DFT results

crystal	space group	theory	result
Li8Pb3	R-3m	DFT (r2SCAN)	root-mean-square Fermi speed ⟨v_F²⟩^(1/2) 7.73 10⁵ m/s; intermediate-to-minimum plasma frequency ratio 1.7
ScRh2B2	P31	DFT (r2SCAN)	root-mean-square Fermi speed ⟨v_F²⟩^(1/2) 1.81 10⁵ m/s
Ag5Pb2O6	P-31m	DFT (r2SCAN)	root-mean-square Fermi speed ⟨v_F²⟩^(1/2) 6.02 10⁵ m/s
HfH	R3m	DFT (r2SCAN)	root-mean-square Fermi speed ⟨v_F²⟩^(1/2) 4.10 10⁵ m/s; intermediate-to-minimum plasma frequency ratio 3.2
ThCuPO	P4/nmm	DFT (r2SCAN)	root-mean-square Fermi speed ⟨v_F²⟩^(1/2) 3.03 10⁵ m/s; intermediate-to-minimum plasma frequency ratio 2.2
β1-Mg3In	-	DFT (r2SCAN)	root-mean-square Fermi speed ⟨v_F²⟩^(1/2) 9.12 10⁵ m/s; intermediate-to-minimum plasma frequency ratio 1.0
CaTi3Bi4	Fmmm	DFT (r2SCAN)	root-mean-square Fermi speed ⟨v_F²⟩^(1/2) 4.03 10⁵ m/s; intermediate-to-minimum plasma frequency ratio 5.2
BaIrB	Cmce	DFT (r2SCAN)	root-mean-square Fermi speed ⟨v_F²⟩^(1/2) 2.86 10⁵ m/s
A15 Zr3Sn	-	DFT (r2SCAN)	root-mean-square Fermi speed ⟨v_F²⟩^(1/2) 3.36 10⁵ m/s
TiRhP	Pnma	DFT (r2SCAN)	root-mean-square Fermi speed ⟨v_F²⟩^(1/2) 2.30 10⁵ m/s
Sc6ReTe2	P-62m	DFT (r2SCAN)	root-mean-square Fermi speed ⟨v_F²⟩^(1/2) 1.84 10⁵ m/s; ω_p,max/ω_p,min 1.16
3R-TaS2	-	DFT (r2SCAN)	root-mean-square Fermi speed ⟨v_F²⟩^(1/2) 2.99 10⁵ m/s; mean in-plane plasma energy ħω_p from r²SCAN 3.70 eV
Pd5Al3	Pbam	DFT (r2SCAN)	root-mean-square Fermi speed ⟨v_F²⟩^(1/2) 4.78 10⁵ m/s
TiTaSe4	P2/m	DFT (r2SCAN)	root-mean-square Fermi speed ⟨v_F²⟩^(1/2) 5.33 10⁵ m/s; r2SCAN plasma frequency spread Δω_p (max − min) 3.18 eV
Mn3GaC	Pm-3m	DFT (r2SCAN)	root-mean-square Fermi speed ⟨v_F²⟩^(1/2) 2.39 10⁵ m/s; ω_p↑² − ω_p↓² (↑ majority spin, ↓ minority spin) 0.0 eV²
Ir2Pt3Al2P	P-42m	DFT (r2SCAN)	root-mean-square Fermi speed ⟨v_F²⟩^(1/2) 2.72 10⁵ m/s
TiCoP	Pnma	DFT (r2SCAN)	root-mean-square Fermi speed ⟨v_F²⟩^(1/2) 1.85 10⁵ m/s
V2Mn3Si2	Immm	DFT (r2SCAN)	root-mean-square Fermi speed ⟨v_F²⟩^(1/2) 3.12 10⁵ m/s; ω_p↑² − ω_p↓² (↑ majority spin, ↓ minority spin) 1.1 eV²
Nb5V4S	Amm2	DFT (r2SCAN)	root-mean-square Fermi speed ⟨v_F²⟩^(1/2) 2.66 10⁵ m/s; ω_p,max/ω_p,min 3.80
ZrRuSi	P-62m	DFT (r2SCAN)	root-mean-square Fermi speed ⟨v_F²⟩^(1/2) 4.92 10⁵ m/s
YCuGe	P63/mmc	DFT (r2SCAN)	root-mean-square Fermi speed ⟨v_F²⟩^(1/2) 3.89 10⁵ m/s
MoBe12	I4/mmm	DFT (r2SCAN)	root-mean-square Fermi speed ⟨v_F²⟩^(1/2) 6.63 10⁵ m/s; ω_p,max/ω_p,min 1.41
CaRh2B2	Fddd	DFT (r2SCAN)	root-mean-square Fermi speed ⟨v_F²⟩^(1/2) 4.39 10⁵ m/s
NaMo6Se8	R-3	DFT (r2SCAN)	root-mean-square Fermi speed ⟨v_F²⟩^(1/2) 1.55 10⁵ m/s; ω_p,max/ω_p,min 1.35